First-principles data

InGaPAs in P2221 was studied in vdW-DF3-opt2, where its formation energy equals -0.2 eV/atom.
ordered Cd<sub>0.25</sub>Zn<sub>0.75</sub>O in R3m was studied in HSE, where its formation energy equals -1.4 eV/atom.
Within DFT-LDA, In<sub>2</sub>Ga<sub>2</sub>AlSb<sub>5</sub> in R3m is found to have a formation energy of -0.1 eV/atom.
In<sub>4</sub>Te<sub>3</sub>N in Pm-3m was studied in r²SCAN, where its formation energy equals 0.2 eV/atom.